## GeIn$_{4}$S$_{4}$Si in P2$_{1}$/m
a calculation of effective masses (r2SCAN on HSE06's structure, without spin-orbit coupling) results
⟨m$_{h}$*⟩: 0.37 m0
electron DOS mass: 0.24 m0
electron effective mass in the lightest direction: 0.22 m0
heaviest principal electron mass: 0.33 m0
splitting between the lowest and next conduction bands at the conduction band minimum: 0.38 eV
hole DOS mass: 0.71 m0

## HfAsI in Pmmn
HSE06 hybrid DFT results
calculated band gap: 0.54 eV

## fergusonite-type samarium orthotantalate
r2SCAN meta-GGA results
crystallographic density D$_{x}$: 8.51 g/cc
decomposition energy (negative if stable): -65 meV/atom
experiment: density 8.55 g/cm³ (X-ray diffraction)

## K$_{3}$S$_{2}$Se$_{2}$Ta in Fmm2
an optimally tuned hybrid (PBE-based) results
tuned amount of Fock exchange in the short range: 35.3 %
quadratic spread of the Wannier function used to tune the functional: 2.49 Å²

## Bi$_{4}$Li$_{7}$Pt$_{4}$ in P$\bar{4}$3m
r2SCAN+rVV10, from the optical spectrum results
Drude plasma frequency: 5.33 eV

## HgLi$_{2}$Sn in Fm$\bar{3}$m
r2SCAN meta-GGA results
ΔE$_{f}$: -0.34 eV atom⁻¹

## LiS$_{7}$SiY$_{3}$ in P6$_{3}$
r2SCAN+rVV10 results
atomic volume: 19.7 Å^3/atom

## BaFe2S4 in Imm2
r2SCAN+rVV10 results
crystallographic density D$_{x}$: 3.51 g/cc
cohesive energy: 4.57 eV atom⁻¹

## IInLi in C2/m
r2SCAN meta-GGA results
atomic volume: 30.0 Å^3/atom

## AgAl$_{2}$Li in P4/mmm
r2SCAN meta-GGA results
crystallographic density D$_{x}$: 4.44 g/cc
decomposition energy (negative if stable): 49 meV/atom
DOS(E$_{F}$): 0.30 per eV per atom

## Zn$_{2}$H$_{4}$C(CO$_{3}$)$_{2}$ in Cm
r2SCAN meta-GGA results
net spin moment: 0.00 μ_B/atom

## AgLi$_{2}$Pb in Fm$\bar{3}$m
r2SCAN meta-GGA results
crystallographic density D$_{x}$: 7.59 g/cc
decomposition energy (negative if stable): 40 meV/atom
cohesive energy: 2.47 eV atom⁻¹
DOS(E$_{F}$): 0.29 per eV per atom